Calculated properties

compound	system	method	remark	result
gaseous Ru(EtCp)Me(CO)2	name: dicarbonyl(ethylcyclopentadienyl)(methyl)ruthenium	G0W0@ωB97X-D3(BJ)//ωB97X-D3(BJ)	not checked against measurements	vertical ionization energy from occupied level 19 (counted from the HOMO, degenerate levels as one) 17.2 eV; vertical ionization energy from occupied level 20 (counted from the HOMO, degenerate levels as one) 18.1 eV; vertical ionization energy from occupied level 21 (counted from the HOMO, degenerate levels as one) 18.4 eV; vertical ionization energy from occupied level 22 (counted from the HOMO, degenerate levels as one) 18.5 eV; vertical ionization energy from occupied level 23 (counted from the HOMO, degenerate levels as one) 20.9 eV; vertical ionization energy from occupied level 24 (counted from the HOMO, degenerate levels as one) 22.8 eV
gaseous SiF3(NHtBu)	name: (tert-butylamino)trifluorosilane	G0W0@ωB97X-D3(BJ)//ωB97X-D3(BJ)	-	vertical ionization energy from occupied level 19 (counted from the HOMO, degenerate levels as one) 20.0 eV
gaseous MoCl4(OMe)	name: tetrachloro(methoxo)molybdenum	G0W0@ωB97X-D3(BJ)//ωB97X-D3(BJ)	not checked against measurements	vertical ionization energy from occupied level 19 (counted from the HOMO, degenerate levels as one) 25.0 eV; vertical ionization energy from occupied level 20 (counted from the HOMO, degenerate levels as one) 32.4 eV
gaseous Fe(C2H4)(CO)4	name: tetracarbonyl(ethylene)iron	G0W0@ωB97X-D3(BJ)//ωB97X-D3(BJ)	not checked against measurements	vertical ionization energy from occupied level 19 (counted from the HOMO, degenerate levels as one) 19.7 eV; vertical ionization energy from occupied level 20 (counted from the HOMO, degenerate levels as one) 24.2 eV; vertical ionization energy from occupied level 21 (counted from the HOMO, degenerate levels as one) 34.9 eV